Calculated properties

Task: estimate the r2SCAN meta-GGA result for the Σ9 (221)[1-10] symmetric tilt grain boundary in rock-salt TaC (remark: not checked against measurements).
Answer: work of separation W_sep to relaxed, clean crystal surfaces 4.95 J/m^2 and work of cohesion of the perfect crystal across the grain-boundary planes 7.34 J/m^2

Q: What does ωB97M-V//r²SCAN+rVV10 give for the reaction O-H* + O-Hf(NEt2)3* → (O)2Hf(NEt2)2* + HNEt2 (later ligand exchange; following O-H* + Hf(NEt2)4 → O-Hf(NEt2)3* + HNEt2; the grafted Hf is bonded to two O of the surface) on hydroxylated monoclinic HfO2(-111), with 2.3 terminal OH and 2.3 bridging OH per nm² (1.31 nm² cell) (remark: r2SCAN+rVV10 missed its lab check on barriers; a higher saddle may lie on the way)?
A: The activation energy barrier (Ea) is 0.84 eV, the ΔE‡_rev (adsorbed products) is 0.52 eV and the overall energy barrier including desorption (largest rise from any state to a later one) is 1.43 eV.